First-principles data

1. m-hafnium dioxide, hydrogen–magnesium complex (H_i–Mg_Hf), charge 0, spin 1/2, about C1 symmetry, nucleus: Hf with 7 O at 2.06 to 2.17 Å, 2.06 Å from the atom with the most spin: DD-PBE0 on HSE06 geometries (remark: this charge is never the stable one; the isotropic part lacks core polarization) isotropic ¹⁷⁷Hf hyperfine coupling a -22.7 MHz, axial ¹⁷⁷Hf hyperfine coupling b (A∥ = a + 2b) 0.71 MHz